Task: estimate the PBEsol+DMFT result for FePt3 in P4/mmm.
Answer: largest lasting moment of a d shell in the paramagnet 2.871 μB and largest instantaneous moment of a d shell 3.020 μB

Q: What does rMS-RPBEl give for BaIrNiCu in No. 160 (remark: doubtful: it includes the strain energy of another functional's geometry)?
A: The formation energy is -0.03 eV per atom.